formula & space group & theory & density-of-states mass of conduction electrons [m₀] & effective DOS Nc (T = 300 K) [cm^-3] & CB1–CB2 separation within the CBM spin channel [eV] & ΔE from CBM to opposite-spin CBM [eV] & density of states effective mass of holes [m₀] & valence-band effective DOS at 300 K [cm^-3] \\
\hline
CeMoO4Cl & P2_1/c & r²SCAN+U & 5.4 & 3.2e+20 & 0.02 & 0.02 & 20 & 2.2e+21 \\